{"formula": "CoAgCu6", "sg": "P4/mmm, No. 123", "case": "neutral Co monovacancy (VCo), periodic cell with 32 atoms", "xc": "BEEF-vdW", "N(E) within ~0.4 eV of EF [states/eV per atom]": 0.589, "degree of spin polarisation around EF [%]": -46.85, "total magnetization of the cell [μ_B]": 3.022, "maximum spin magnetic moment on a single atom [μ_B]": 1.352}